We ran r²SCAN+rVV10 on cubic NdMg2 (110) deposited on cubic Dy2O3 (110) and found that its shortest nearest-neighbour distance across the interface is 2.00 angstrom and its interface dipole is 1.83 eV.